{"formula": "Ag3 As1", "sg": "#59", "xc": "HSE12", "density of states within about 0.2 eV of the Fermi level [states/eV per atom]": 0.112}
{"formula": "B2 CoGa", "sg": "Pm-3m", "case": "at 9 GPa", "xc": "HSE06", "density of states within about 0.2 eV of the Fermi level [states/eV per atom]": 0.259, "mean Fermi velocity [10⁵ m/s]": 6.242}
{"formula": "NbRh3", "sg": "Pm-3m", "case": "-1.5% biaxial strain in the (110) plane", "xc": "PBEsol", "density of states within about 0.2 eV of the Fermi level [states/eV per atom]": 0.536, "mean Fermi velocity [10⁵ m/s]": 5.436, "energy relative to the unstrained cell [meV/atom]": 12.11, "mean in-plane stress, positive in tension [GPa]": -9.313}
{"formula": "VWN", "sg": "Imma", "xc": "LDA", "density of states within about 0.2 eV of the Fermi level [states/eV per atom]": 0.460}